{"formula": "strained Al31Ga14In3N48:Sn with ε = +2%", "xc": "HSE (32% exact exchange)", "energy over the unstrained binaries [meV per cation]": 48}
{"formula": "LaN", "sg": "I4mm", "xc": "r2SCAN", "magnetic moment [μB per atom]": 0.00}
{"formula": "strained Al40Ga6B2N48:Sn with ε = −1.5%", "xc": "HSE (32% exact exchange)", "energy over the unstrained binaries [meV per cation]": 103}
{"formula": "Rh3AsTe3", "sg": "Cm", "case": "non-spin-polarized", "xc": "r2SCAN", "density [g/cm³]": 8.73, "cohesive energy [eV/atom]": 4.13, "states at Fermi level [per eV per atom]": 0.371}
{"formula": "YAgS2", "sg": "Pnma", "case": "P on S's site", "xc": "r2SCAN+rVV10, against HSE06's band edges", "defect's donor level, below the conduction-band bottom [eV]": 2.81, "defect's acceptor level, above the valence-band top [eV]": 0.83, "defect's deepest level, from the nearer band edge [eV]": 0.83}
{"formula": "strained Al48N48:S with ε = +1.3%", "xc": "HSE (32% exact exchange)", "energy over the unstrained binaries [meV per cation]": 0}
{"formula": "LiYGa4", "sg": "P-6m2", "case": "(10-12) facet", "xc": "PBE", "surface energy [J/m²]": 0.91}
{"formula": "Mo2N3", "sg": "C2/m", "case": "(112) surface", "xc": "r2SCAN", "surface energy [J/m²]": 2.44}
{"formula": "Na2ZrO3", "sg": "C2/m", "xc": "r2SCAN+rVV10", "density [g/cm³]": 4.18, "energy above competing phases [meV/atom]": -173, "cohesive energy [eV/atom]": 5.65, "experiment": "Na2ZrO3 (C2/c): density 4 g/cm³"}
{"formula": "Li2CaO2", "sg": "Pnma", "xc": "r2SCAN", "formation energy [eV per atom]": -2.35}
{"formula": "Yb2RuH6", "sg": "Fm-3m", "xc": "r2SCAN+rVV10", "density [g/cm³]": 8.46, "energy above competing phases [meV/atom]": -155, "cohesive energy [eV/atom]": 3.50, "states at Fermi level [per eV per atom]": 0.35, "experiment": "density 7.68 g/cm³ (H6RuSr2 type)"}
{"formula": "rutile SnO2", "sg": "P42/mnm", "xc": "r2SCAN", "formation energy [eV per atom]": -1.87, "experiment": "formation enthalpy -580.74 kJ/mol, or -2.0063 eV/atom (cassiterite, 298 K)"}